Calculated properties

PET-OMat-S (machine-learned potential) predicts that InGaNAs (space group R3m) has a C44 of 25.85 GPa, a polycrystalline Poisson's ratio ν (Hill average) of 0.397, an empirically predicted hardness H_V of 2.223 GPa, a polycrystalline longitudinal sound velocity of 3.845 km/s, a transverse acoustic velocity v_T in polycrystalline form of 1.591 km/s and a Debye temperature from elastic wave velocities of 199.1 K.
GGA-PBE gives the (11-20) surface of ScInN2 (space group R-3m) (4.9 Å film) a work function of 3.97 eV.
MACE-MPA-0 (machine-learned potential) gives a neutral In interstitial in InGaAl2P4 (space group Pm, no. 6) (pure-element reservoirs, 32-atom supercell) a formation energy of 2.36 eV.
GGA-PBE gives a Ga-on-Sn substitution in rhombohedral K2Sn2O3 (space group R-3m, no. 166) (1 of 8 replaced) a lattice constant a of 6.122 Å, a lattice parameter c of 14.46 Å, an avg. dopant–NN distance (3 neighbors) of 1.891 Å and a volume change per atom of -0.810 %.
HSE06@PBE gives a sheet of GeAsSe (space group Pnna) (2 layers) an EA of 3.66 eV.
GGA-PBE predicts that a (11-20)-oriented N-phase NaNbO3 surface (5.4 Å thin film) has an EA of 2.13 eV.
LDA gives cubic CsO4Cl (space group F-43m, no. 216) (remark: doubtful: it includes the strain energy of another functional's geometry) a formation energy of -0.97 eV per atom. Experiment gives CsO4Cl (Pnma) a formation enthalpy of -105.81 kcal/mol (298 K).
GGA-PBEsol gives a (100)-oriented Ni2GeSi surface (space group Pmn21, no. 31) (5.1 Å thin film) a mean NN distance of 2.271 Å, a height difference between the highest and lowest nuclei in the film of 3.356 Å and a min. internuclear distance of 2.232 Å.
GGA-PBEsol predicts that a (010)-oriented GaPN2O surface (space group Cm, no. 8) (13.2 Å thin film) has a calculated direct band gap of 3.087 eV.
MACE-MPA-0 (machine-learned potential) gives TiCoNiSi6 (space group P3m1) a formation energy of -0.38 eV per atom.
GGA-PBEsol predicts that a (010)-oriented C54 TiSi2 surface (12.3 Å thin film) has a surface energy σ of 2.18 J/m^2.
revPBE+D3(BJ) predicts that a neutral F interstitial in cubic perovskite LiBaF3 (40 atoms per supercell) has a net spin magnetic moment per cell of 1 μB and a maximum local spin moment of 0.410 μB.
PET-OMAD-S (machine-learned potential) predicts that RuCuAl (space group F-43m) has a formation energy of 0.24 eV per atom.
rigid-ion Morse (force field) gives the (010) surface of ZrO2 (space group Pca21) (10.1 Å film) a surface energy σ of 2.84 J/m^2. Experiment gives ZrO2 (monoclinic, P21/c) a mean surface energy of 1.9 J/m² (surface enthalpy, derived from calorimetric data).
r²SCAN predicts that a (100)-oriented NbWO4 surface (space group Cmmm, no. 65) (14.0 Å thin film) has a surface energy σ of 1.51 J/m^2.
r²SCAN predicts that a (100)-oriented Zn4Se2TeS surface (space group I-42m, no. 121) (11.4 Å thin film) has a surface energy σ of 0.90 J/m^2.
WC gives a (111)-oriented Ru surface (space group Fm-3m, no. 225) (10.9 Å thin film) (remark: doubtful: it includes the strain energy of another functional's geometry) a surface energy σ of 2.68 J/m^2.
GGA-PBE gives a (010)-oriented Mo3WSi8 surface (space group Immm, no. 71) (7.9 Å thin film) a surface energy σ of 2.29 J/m^2.
HSE gives a free-standing 2D crystal of PbBi2Te4 (space group R3m, no. 160) (layer number N = 1) (remark: doubtful: the step to a band edge, which was taken from another method's bands, may not hold here) a calculated direct band gap of 0.387 eV.
GGA-PBE gives a neutral I vacancy in demicheleite-(I) (BiSI) (pure-element reservoirs, 24-atom supercell) (remark: doubtful: it includes the strain energy of another functional's geometry) a formation energy of 1.81 eV.
GGA-PBE predicts that a neutral Ni vacancy in D019 Ni3Sn (24 atoms per supercell) has a DOS within ~0.4 eV of E_F of 0.828 states/eV per atom.
r2SCAN+rVV10 predicts that a free-standing 2D crystal of HfSSe (space group P3m1, no. 156) (4-layer) (remark: doubtful) has an EA of 5.07 eV.
GGA-PBE gives Ta3Nb3S4O4 (space group Pm, no. 6) a formation energy of -1.41 eV per atom.
GGA-PBEsol predicts that a neutral Cu interstitial in rocksalt AgBr (space group Fm-3m, no. 225) (32 atoms per supercell) has a maximum host-atom displacement of 0.207 Å.
PBE+D3(BJ) predicts that a free-standing 2D crystal of ScSbSeTe2 (space group Cm, no. 8) (2-layer) has an ionisation energy of 4.75 eV.
GGA-PBE predicts that a Pb-on-Sn substitution (next to 3 Ge and 1 Si) in Si2GeSn (space group Pm, no. 6) (+1.5% biaxial strain in the (010) plane ({11-20} of the parent hexagonal lattice), 25% Pb doping) has a lattice constant a of 7.239 Å, a lattice parameter b of 4.112 Å, a lattice parameter c of 7.274 Å, an avg. dopant–NN distance (4 neighbors) of 2.666 Å and a volume change per atom of 0.455 %.
GGA-PBEsol predicts that a (010)-oriented TiIrSi2 surface (space group P21/m, no. 11) (8.0 Å thin film) has a mean NN distance of 2.410 Å, a height difference between the highest and lowest nuclei in the film of 6.385 Å and a min. internuclear distance of 2.315 Å.
rev-vdW-DF2 predicts that CoPI (space group Pca21, no. 29) has a DOS within ~0.4 eV of E_F of 0.641 states/eV per atom.
GGA-PBEsol gives a neutral O interstitial in Zr3Si3N8 (space group R3, no. 146) (pure-element reservoirs, 28-atom supercell) a formation energy of -1.72 eV.
LDA predicts that a (110)-oriented CoCuAl2 surface (space group P4/mmm, no. 123) (8.2 Å thin film) has a calculated E_g of 0.00 eV.
GGA-PBEsol predicts that a neutral In vacancy (site 3 of 3) in In5AlSb6 (space group Pmm2, no. 25) (24 atoms per supercell) has a calculated occupied-unoccupied gap of 0.000 eV.
HSE06@PBE predicts that a (110)-oriented B2 KCl surface (space group Pm-3m, no. 221) (8.1 Å thin film) has an EA of 1.17 eV. In the lab, KCl (Fm-3m) shows an electron affinity of 0.4 eV.